Calculated properties

formula	space group	system	method	calculated band gap [eV]
Ta<sub>3</sub>SBr<sub>7</sub>	Cm	under uniaxial strain of +3% in the [010] direction	DFT (LDA)	0.76
Ti3Mo2C2N3	R3m	at 12 GPa	DFT-PBEsol	0.00
C<sub>18</sub>Br<sub>2</sub>F<sub>10</sub>N<sub>2</sub>S<sub>2</sub>	P2<sub>1</sub>/c	-	HSE06+D3	3.21
TaVN2	P-3m1	-	LAK	0.00